crystal; space group; functional; remark; result
La5Pt2In; I4/mcm; r²SCAN; -; bulk modulus 49 GPa
monoclinic C6H6N6O3; P2_1/m, monoclinic; r²SCAN+rVV10; -; distance to the next valence band 0.37 eV
monoclinic BaTi2F10; C2/c, monoclinic; r²SCAN; -; distance to the next valence band 0.00 eV
monoclinic KLiCuF6; C2/m, monoclinic; r²SCAN; -; "electrons per atom (filled shells, K 3p) 6.0; band centre from the valence band top (filled shells, K 3p) -9.69 eV; electrons per atom (filled shells, Cu 3d) 8.6; band centre from the valence band top (filled shells, Cu 3d) -4.24 eV; electrons per atom (filled shells, F 2p) 5.6; band centre from the valence band top (filled shells, F 2p) -2.10 eV"
orthorhombic Ni5Pt2Si3; Cmc2_1, orthorhombic; r²SCAN; -; "states at the Fermi level per eV per atom of its element (Ni 3d) 0.63; states at the Fermi level per eV per atom of its element (Pt 5d) 0.23; states at the Fermi level per eV per atom of its element (Si 3p) 0.31"
tetragonal K2CoSnO4; I-4, tetragonal; r²SCAN+U; -; "Curie temperature 6.3 K; mean field temperature 8.0 K; Curie Weiss temperature 8.0 K; magnon bandwidth 2.6 meV; spin wave stiffness 7.2 meV Å²; exchange stiffness 0.07 pJ/m"
tetragonal Fe3Co4Al; P4/mmm, tetragonal; r²SCAN; -; "resistivity times mean free path along worst axis 14.6 ×10⁻¹⁶ Ω m²; spin polarisation of current 97 %"
orthorhombic Ca7Sb3N2; Cmmm, orthorhombic; r²SCAN; -; volume 24.2 Å³/atom
monoclinic Na3AsBr6; P2_1/c, monoclinic; r²SCAN+rVV10; -; "electrons per atom (filled shells, As 4s) 2.0; band centre from the valence band top (filled shells, As 4s) -9.23 eV; electrons per atom (filled shells, As 4p) 2.4; electrons per atom (filled shells, Br 4p) 5.5; band centre from the valence band top (filled shells, Br 4p) -1.48 eV"
rhombohedral Hf2GeAs; R-3m, rhombohedral; r²SCAN; -; calculated band gap 0.00 eV
orthorhombic Na4SnTe4; P2_12_12_1, orthorhombic; HSE; -; "calculated least direct gap 1.73 eV; calculated band gap with spin-orbit coupling 1.59 eV; calculated least direct gap with spin-orbit coupling 1.59 eV"
Fe3B2; P4/mbm; r²SCAN; metallic, and in good metals electrons carry most of the heat; "bulk over shear modulus 1.47; longitudinal sound speed 7.91 km/s; transverse sound speed 4.73 km/s; mean sound speed 5.23 km/s; Debye temperature 753 K; minimum lattice thermal conductivity 2.3 W/(m K)"